rev-vdW-DF2 gives an ordered monolayer of the carboxylic acid C12H22O2 (R-COOH → RCOO* + ½ H2, R = undec-10-enyl) on bare Ir(111) substrate (4.49 molecules/nm², 2 per cell) (remark: this kind of calculation missed its lab check; such tilts were far too large) a tail tilt ⟨θ⟩ from the surface normal of 40.5 °. rev-vdW-DF2 gives an ordered monolayer of the phosphonic acid C6H7O3P (R-PO(OH)2 → RPO3H* + ½ H2, R = phenyl) on bare Re(0001) substrate (3.81 molecules/nm², 2 per cell) (remark: this kind of calculation missed its lab check; such tilts were far too large) a tail tilt ⟨θ⟩ from the surface normal of 2 °. rev-vdW-DF2 gives an ordered monolayer of the thiol C7H8S (R-SH → RS* + ½ H2, R = benzyl) on bare Ta(110) substrate (3.72 molecules/nm², 2 per cell) (remark: this kind of calculation missed its lab check; such tilts were far too large; a ring has leant over, and binds through its carbons) a tail tilt ⟨θ⟩ from the surface normal of 76 °. rev-vdW-DF2 predicts that an ordered monolayer of C6H6O (R-OH → RO* + ½ H2, R = phenyl) on bare (110) surface of NiAl (4.33 molecules/nm², 2 per cell) (remark: this kind of calculation missed its lab check; such tilts were far too large) has a tail tilt ⟨θ⟩ from the surface normal of 14.5 °.